Calculated properties

Ru2Al3 (I4/mmm), Ge on Al's site, the lowest of the inequivalent sites by optB86b-vdW on r2SCAN geometries (remark: not checked against measurements) => solution energy (against bulk Ge and bulk Al) 0.50 eV
amorphous-phase SnO₂, reaction Sn-O + HBr → Sn-Br + H-O of one molecule with one Sn-O bond, before exposure to the molecule, at a single typical 2.05 Å bond, target Sn 6-fold coordinated by O, leaving O 3-fold by Sn at 102° and 130° to the bond by r2SCAN+rVV10 (remark: a learned potential made the glass) => Bader charge of the attacked Sn 2.55 e, Bader charge of the leaving O -1.29 e